Calculated properties

| Crystal | Symmetry | Functional | Result |
|---|---|---|---|
| ZnCdCsCl5 | C2/c, No. 15 | r²SCAN+rVV10 | Zn–Cl nearest-neighbor distance 2.27 Å; Cd–Cl nearest-neighbor distance 2.49 Å; Cs–Cl nearest-neighbor distance 3.32 Å |
| Ga2Sr4Si5 | P2/m, No. 10 | DFT (r2SCAN) | shortest Si–Si bond length 2.38 Å; shortest Ga–Ga bond length 2.41 Å; Sr–Si nearest-neighbor distance 3.17 Å |
| MoPr2Te4O14 | P-1, No. 2 | DFT (r2SCAN) | Mo–O nearest-neighbor distance 1.74 Å; Te–O nearest-neighbor distance 1.83 Å; Pr–O nearest-neighbor distance 2.31 Å |
| LaSc2Rh | Pnma | DFT (r2SCAN) | La–Rh nearest-neighbor distance 2.67 Å; Sc–Rh nearest-neighbor distance 2.68 Å |
| Nb2RaF11 | Ibam, No. 72 | DFT (r2SCAN) | Nb–F nearest-neighbor distance 1.94 Å; Ra–F nearest-neighbor distance 2.73 Å |
| VSnLiCl6 | P-31c, No. 163 | r²SCAN+U | V–Cl nearest-neighbor distance 2.40 Å; Li–Cl nearest-neighbor distance 2.54 Å; Sn–Cl nearest-neighbor distance 2.85 Å |
| InHf4N | P2/m, No. 10 | DFT (r2SCAN) | Hf–N nearest-neighbor distance 2.18 Å; Hf–In nearest-neighbor distance 3.02 Å |
| Ir2La4S | C2/m, No. 12 | DFT (r2SCAN) | La–Ir nearest-neighbor distance 2.82 Å; La–S nearest-neighbor distance 3.06 Å |